Computed values

With r2SCAN+D3(BJ), we obtain for As_Se in Bi3SbSeTe5 [R3m] (site fraction 1/4) a substitution energy E_sub of 1.25 eV.